NV⁻ center in 3C-SiC with Sn at a back site under (0, +2, −2)% strain; PBE (216 sites); axial zero-field splitting (ZFS) constant D: 860.2 MHz; ¹³C isotropic hyperfine constant a at the C1 site: 70.2 MHz; ¹³C hyperfine dipole–dipole term b at the C1 position: 22.9 MHz